Q: What does DFT-r2SCAN give for a Ga atom (bonded to 4 O; 3.60 Å from the defect) at an O vacancy holding one H (charge -1; as H on metal; the missing O was bonded to 2 In and 2 Ga; nearest metals Ga at 1.8 Å, Ga at 2.3 Å, In at 2.5 Å, Zn at 3.4 Å and In at 3.5 Å) in amorphous InGaZnO4 (cooled at 270 K/ps) (remark: not checked against measurements; a learned potential made the glass; the structure isn't a minimum in HSE06; it may ionize in a larger cell; metals trap two of the electrons, and in HSE06 such forms are almost never as stable as charge +1; includes a lasting rearrangement of the glass; without the cell's charged background, about 0.2 eV higher per unit of positive charge; with the core hole its sign may differ)?
A: The initial-state ΔBE(Ga 1s) vs. the Ga mean in the defect-free film is -0.09 eV and the ΔEB(Ga 1s, initial state) with respect to the same site in the defect-free cell is -0.25 eV.